zinc-blende GaP | r²SCAN | unit-cell parameter a: 5.449 Å [experiment: a = 5.45 Å (zincblende, 300 K)]
Zr2Ti2VN5 (Imm2) | GGA-PBEsol | ΔH_f: -1.70 eV atom⁻¹
YIn2N3 (Immm), (010) surface, 7.2 Å film | GGA-PBEsol | surface energy: 0.94 J/m²
SnAgLiSbAs (Pmm2, orthorhombic) | r²SCAN | DOS near E_F (about ±0.4 eV): 0.195 states/eV per atom
Ti6ZrHfO16 (P1, triclinic) | MACE-MPA-0+D3(BJ) (machine-learned potential) | bulk modulus B_0: 164 GPa
IrO2 (P42/mnm, tetragonal) | GGA-PBE | ΔH_f: -0.83 eV atom⁻¹ [experiment: formation enthalpy = -241.5 kJ/mol (298 K)]
Nb2HfO6 (P42/mnm), (001) surface, 9.0 Å film | GGA-PBEsol (remark: doubtful: the cells may differ in a second way, such as a distortion that only some of them made, so their differences needn't come from the stated change) | calculated direct gap E_g,dir: 0.926 eV
GeSiO4 (C2, monoclinic), Al_Si, doped with 12.5% aluminum | r²SCAN | total magnetization of the cell: 1 Bohr magnetons | largest local spin magnetic moment μ_spin: 0.235 Bohr magnetons
MgSiAs2O8 (Amm2, orthorhombic), neutral V_As (site 1 of 2), cell size N_atoms = 24 | r²SCAN | calculated largest E_g near the Fermi energy: 1.331 eV | calculated energy gap between occupied and unoccupied states: 0.000 eV
HfCoNiSi2 (C2/m) | MACE-MPA-0 (machine-learned potential) | lowest Γ-point phonon frequency excluding acoustic modes (imaginary reported as negative): 70.84 cm-1
Ta2Mo2AsP3 (Cm), (010) surface, 8.3 Å film | r2SCAN+SOC (remark: doubtful: it includes the strain energy of another functional's geometry) | surface energy: 2.49 J/m²
AuPd2 (Immm, orthorhombic) | GGA-PBEsol (remark: doubtful) | DOS near E_F (about ±0.4 eV): 1.065 states/eV per atom
TiSiO4 (F-43m, cubic) | AM05 | calculated largest E_g near the Fermi energy: 4.147 eV | calculated energy gap between occupied and unoccupied states: 4.147 eV
TaWTe4 (P-6m2, hexagonal), Bi_Ta, site fraction 1/4 | rev-vdW-DF2 | unit-cell parameter a: 3.651 Å | c: 14.16 Å | average bond length at the dopant site (6 nearest neighbors): 3.028 Å | ΔV_atom/V_atom: 3.961 %
SnZn2SiN4 (I-4, tetragonal) | HSE06@PBE | calculated band gap: 2.60 eV
HfTi7N4 (Amm2), neutral N vacancy (site 1 of 3), 24-atom cell, from the pure elements | GGA-PBEsol | formation energy: 4.75 eV
MoWSi4 (Cmmm), (100) surface, 9.0 Å film | MACE-MPA-0 (machine-learned potential) | surface energy: 2.07 J/m²
Ta2CaBaO6 (Fm-3m, cubic) | MACE-MPA-0 (machine-learned potential) | Hill shear modulus: 67.83 GPa | Hill Young's modulus E_H: 180.5 GPa | highest zone-center phonon frequency of the computed cell: 698.7 cm-1 | energy of mixing ΔE_mix (reference states: BaTaO3 and CaTaO3, both in space group Pm-3m): 14.12 meV atom⁻¹ | Poisson's ratio (Hill): 0.330 | longitudinal wave velocity of the polycrystalline aggregate: 5.862 km/s
Al2GaCo2(11-20) (P3m1, trigonal), t_film = 4.0 Å | GGA-PBE | DOS near E_F (about ±0.2 eV): 1.077 states/eV per atom
NbP (I41md) | PW91 (remark: doubtful) | calculated energy gap between occupied and unoccupied states: 0.058 eV
Zn5S3Se2 (Cm, monoclinic), neutral V_S (site 3 of 3), 30-atom supercell, referenced to the pure elements | PET-OMat-S (machine-learned potential) | formation energy: 3.62 eV
Al3In2As5 (Cm, monoclinic), neutral V_In, 30-atom supercell, referenced to the pure elements | GGA-PBEsol | formation energy: 3.38 eV
TiNbGe4 (F222), (110) surface, 6.5 Å film | r²SCAN | avg. NN distance r_NN: 2.539 Å | separation of the film's two opposite outermost atomic planes: 6.220 Å | separation of the closest pair of atoms: 2.488 Å
GaLiSe2 (P-4m2, tetragonal) | GGA-PBEsol | unit-cell parameter a: 3.905 Å | c: 6.046 Å